{"formula": "BiSbTe3", "sg": "#10", "xc": "rVV10", "lowest zone-center optical phonon frequency (negative if imaginary) [cm-1]": 33.85}
{"formula": "Ge2SeS", "sg": "Pmc21", "xc": "r2SCAN-L", "remark": "doubtful: it includes the strain energy of another functional's geometry", "formation energy referenced to the Pnma phases of GeSe and GeS [meV/atom]": 5.837}
{"formula": "Mg2CoSn", "sg": "P63/mmc", "xc": "DFT-PBEsol", "elastic stiffness c33 [GPa]": 110.6, "elastic stiffness c44 [GPa]": 48.94, "VRH Poisson's ratio": 0.264, "longitudinal sound velocity vl (polycrystalline) [km s⁻¹]": 5.154, "polycrystalline transverse sound velocity [km s⁻¹]": 2.918, "Debye temperature ΘD from the average sound velocity [K]": 369.7}
{"formula": "S5TeV2Zr", "sg": "#156", "xc": "SOGGA", "mean density of states in a window of roughly ±0.2 eV centred on EF [states/eV per atom]": 0.545, "degree of spin polarisation around EF [%]": -40.72, "largest local magnetic moment (spin contribution) [μB]": 0.717}